Compound  Space group  Case  Functional  Remark  Electron work function [eV]  expt.
C54 TiGe2  Fddd  (001) surface, 6.5 Å film  optB88-vdW  -  4.05  -
In$_3$Ru(001) slab  No. 136  slab thickness = 7.2 Å  DFT (PBEsol)  -  4.23  -
rutile vanadium(IV) oxide(100) slab  No. 136  slab thickness = 4.5 Å  DFT (PBE)  -  5.25  VO2 (P21/c): work function 4.81 eV
L21 FeRu$_2$Sn(110) slab  -  slab thickness = 8.7 Å  WC  -  4.67  -
MoNb(110) slab  No. 141  slab thickness = 9.0 Å  optB88-vdW  -  4.59  -
trigonal Te  P3121  (0001) surface, 10.0 Å film  PBEsol+D3  -  4.33  Te (P3121): work function 4.7 eV (contact potential)
WTe2  -  In substituting for W in a sheet, 8.33% In  DFT (LDA)  -  4.78  -
Re$_2$S$_6$W  -  two-dimensional crystal  DFT (r2SCAN)  -  4.22  -
HfN$_2$Nb(010) slab  No. 12  slab thickness = 7.7 Å  DFT (PBEsol)  -  3.99  -
HfZrCu  I4mm  (100) surface, 7.9 Å film  r2SCAN+SOC  -  3.66  -
CdI2-type platinum(IV) selenide  -  two-dimensional crystal, 4-layer-thick film  DFT (PBE)  doubtful  4.77  -
rock-salt ZrN  Fm-3m  (001) surface, 6.8 Å film  DFT (PBEsol)  doubtful  2.28  ZrN (Fm-3m): work function 3.9 eV
L21 AlFe$_2$Nb(110) slab  -  slab thickness = 6.3 Å  DFT (PBEsol)  doubtful  4.61  -
calcium metal  -  (110) thin film, ~14 Å thick, outermost Ca replaced by Mg  AM05  -  3.31  -
nickeline (nickel monoarsenide)  No. 194  (11$\bar{2}$0)-oriented surface, slab thickness = 7.3 Å  DFT (PBE)  -  4.90  -
Al$_2$CTe(11$\bar{2}$0) slab  No. 160  slab thickness = 16.3 Å  PBE+D3(BJ)  -  4.42  -
GeSnW(100) slab  No. 12  slab thickness = 13.0 Å  DFT (r2SCAN)  -  4.50  -
B31 manganese monophosphide(001) slab  -  slab thickness = 5.9 Å  DFT (PBE)  -  5.05  -
ordered TaAs$_{0.5}$P$_{0.5}$  -  (010) thin film, approximately 8 Å in thickness, {100}-oriented in the parent tetragonal frame, germanium in place of the outermost arsenic  DFT (LDA)  -  4.86  -
HfSSe  -  V$_\text{S}^{×}$ in a sheet, 36 atoms/cell  DFT (LDA)  doubtful  5.04  -
W2MoSi6  C222  (001) surface, 13.2 Å film  DFT (PBEsol)  -  4.32  -
Nb3CN2  Immm  (010) surface, 8.8 Å film  DFT (PBE)  -  3.27  -
ordered W$_{0.75}$Mo$_{0.25}$S$_{0.25}$Te$_{1.75}$  No. 6  two-dimensional crystal, 2-layer-thick film  PBE+D3(BJ)  doubtful  4.38  -
BiInIr(110) slab  No. 216  slab thickness = 11.4 Å  DFT (r2SCAN)  -  4.40  -